First-principles data

Calculations on CrPt3 [P63/mmc] (moments alternating up-down-up-down) with OFR2 (remark: doubtful) yield a magnetic energy difference ΔE vs. the FM-start calculation of -19.34 meV per Cr atom.

With LDA, we obtain for Cr3Zn3O8 [R-3m] (↑↑↓) (remark: doubtful: the smearing may have much effect on the result) a magnetic energy difference ΔE vs. the FM-start calculation of 15.28 meV per Cr atom.

With WC, we obtain for CrIr5 [Cmmm] (spiral order, spins rotating in 120° steps) (remark: doubtful: it includes the strain energy of another functional's geometry) a magnetic energy difference ΔE vs. the FM-start calculation of 63.47 meV per Cr atom.

Calculations on PdCrO4 [Cmmm] (spins up-up-down) with rMS-RPBEl (remark: doubtful: it includes the strain energy of another functional's geometry) yield a magnetic energy difference ΔE vs. the FM-start calculation of -22.06 meV per Cr atom.

With LDA, we obtain for CrRh3 [Pm-3m] (spins tetrahedral) (remark: doubtful) a magnetic energy difference ΔE vs. the FM-start calculation of 78.61 meV per Cr atom.

With AM05, we obtain for Ta4Cr3C7 [R3] (↑↑↓) (remark: doubtful: it includes the strain energy of another functional's geometry) a magnetic energy difference ΔE vs. the FM-start calculation of 9.089 meV per Cr atom.

With WC, we obtain for Zr2Ti2CrN5 [Cm] (↑↑↓) (remark: doubtful: it includes the strain energy of another functional's geometry) a magnetic energy difference ΔE vs. the FM-start calculation of 108.5 meV per Cr atom.

Calculations on TlCrIO6 [C2] (spiral order, spins rotating in 120° steps) with HSE06 (remark: doubtful: the k-mesh, or the interpolation on it, may be too coarse) yield a magnetic energy difference ΔE vs. the FM-start calculation of -15.59 meV per Cr atom.

Calculations on CrTi2NbN4 [Cm] (spins up-up-down) with BLYP (remark: doubtful: it includes the strain energy of another functional's geometry) yield a magnetic energy difference ΔE vs. the FM-start calculation of 46.05 meV per Cr atom.

With HSE06, we obtain for CrAsSe [Pca21] (spiral order, spins rotating in 90° steps) (remark: doubtful: the k-mesh, or the interpolation on it, may be too coarse) a magnetic energy difference ΔE vs. the FM-start calculation of 43.49 meV per Cr atom.

With PBEsol, we obtain for CrNi3Te4 [R3m] (spiral order, spins rotating in 120° steps) (remark: doubtful) a magnetic energy difference ΔE vs. the FM-start calculation of 36.83 meV per Cr atom.

With BEEF-vdW, we obtain for CrTi2Te4 [C2/m] (spins up-up-down) (remark: doubtful) a magnetic energy difference ΔE vs. the FM-start calculation of 48.60 meV per Cr atom.